Calculations on CuIn2AsTe2 [I-4m2] with r2SCAN+rVV10 yield a magnetic moment per atom of 0.0 μB per atom.

With r²SCAN, we obtain for BiNiO(AsO4) [P-1] a magnetic moment per atom of 0.0 μB per atom.

Calculations on K3Cu3Nb2Se8 [C2/c] with r2SCAN+rVV10 yield a magnetic moment per atom of 0.0 μB per atom.

With r²SCAN, we obtain for TmAgW2O8 [C2/m] (remark: 4f moments left out) a magnetic moment per atom of 0.0 μB per atom.

With PBEsol, we obtain for Pd4Au3 [R-3m] a magnetic moment per atom of 0.0 μB per atom.

With r²SCAN, we obtain for NaP2 [C2/m] a magnetic moment per atom of 0.0 μB per atom.

With r²SCAN, we obtain for Sr2ScSbO6 [P21/c] a magnetic moment per atom of 0.0 μB per atom.

Calculations on CuZn2AlS4 [I-42m] with r2SCAN+rVV10 yield a magnetic moment per atom of 0.0 μB per atom.

Calculations on La2PdAs2 [P63/mmc] with r²SCAN yield a magnetic moment per atom of 0.0 μB per atom.

With r²SCAN, we obtain for AuAlSiO4 [R3c] a magnetic moment per atom of 0.0 μB per atom.

With r²SCAN, we obtain for brannerite-type ZnV2O6 [C2/m] a magnetic moment per atom of 0.0 μB per atom.

Calculations on MnVO4 [Imma] with r2SCAN+U yield a magnetic moment per atom of 0.0 μB per atom.

With r2SCAN+rVV10, we obtain for K2SnTe2 [Cmc21] a magnetic moment per atom of 0.0 μB per atom.

Calculations on Al4GeSb2Te [I-42m] with HSE06+D3 yield a magnetic moment per atom of 0.0 μB per atom.

With r²SCAN, we obtain for Ga2Si2O7 [P21/c] a magnetic moment per atom of 0.0 μB per atom.

With r²SCAN, we obtain for beta-ZrPt a magnetic moment per atom of 0.0 μB per atom.

With r²SCAN, we obtain for Hf3TiO8 [Fmm2] a magnetic moment per atom of 0.0 μB per atom.

With r²SCAN, we obtain for LaPtIn4 [Cmcm] a magnetic moment per atom of 0.0 μB per atom.

With HSE06, we obtain for SrCuAs [P63/mmc] a magnetic moment per atom of 0.0 μB per atom.

With optB86b-vdW, we obtain for BaTl2 [P63/mmc] a magnetic moment per atom of 0.0 μB per atom.

Calculations on Os2TaAl [Fm-3m] with r²SCAN yield a magnetic moment per atom of 0.0 μB per atom.

With r²SCAN, we obtain for SrAu2S2 [I41/amd] a magnetic moment per atom of 0.0 μB per atom.

Calculations on Pd2Au [Immm] with r²SCAN (remark: the magnetic order is undecided) yield a magnetic moment per atom of 0.1 μB per atom.

With r²SCAN, we obtain for Sc2GaGe [Amm2] a magnetic moment per atom of 0.0 μB per atom.